1. W [Im-3m, no. 229], [010] step on the (100) surface, obtained from the unreconstructed stepped (701) surface with single-layer steps and 11.1 Å terraces: PBEsol E_step(unrelaxed) − E_step(relaxed) per step period 65 meV, number of extra broken bonds per step period relative to the terraces (3.28 Å cutoff) 1, repeat distance along the step 3.16 Å, height of the surface step 1.58 Å